Computed values

formula; symmetry; system; method; remark; result
Hf6TiC5N2; Cm, #8; neutral vacant N site (Va_N) (next to 6 Hf), 42 atoms per supercell; r2SCAN+SOC; -; electronic DOS in a window of about ±0.4 eV centered on the Fermi energy 0.188 states/eV per atom
HfWN; P3m1, #156; (11-20) facet, slab thickness = 6.2 Å; PBEsol; -; WF 3.44 eV
Ba4MgIn; P4/mmm, #123; -; r2SCAN+SOC; -; volume per atom 49.2 Å3/atom
zircon (ZrSiO4); -; As substituting for Si (As_Si), 1 of 6 replaced; r2SCAN; -; "total magnetization of the cell 1 μB; largest on-site spin moment 0.211 μB"
Pd7InSb2As2; C2/m, #12; Ga substituting for As (Ga_As), 1 of 8 replaced; r2SCAN; -; "unit-cell edge length a 5.523 Å; unit-cell edge length b 5.523 Å; lattice parameter c 15.47 Å; average nearest-neighbor distance at the 5-coordinate dopant site 2.500 Å; ΔV/V (per-atom volumes) -0.004 %"
LaScPd2; P4/mmm, #123; neutral vacant La site (Va_La), 32-site supercell, all Δμ = 0 relative to the elemental phases; HSE06; doubtful: it includes the strain energy of another functional's geometry; formation enthalpy 0.56 eV
Hf2ZrNbS8; P-3m1; P substituting for S (site 1 of 4), 1 in 24; mBEEF; -; electronic DOS in a window of about ±0.4 eV centered on the Fermi energy 0.281 states/eV per atom
CaAg2GeF8; Cmmm; (010) surface, 11.4 Å film; PBEsol; -; E_surf 0.07 J/m2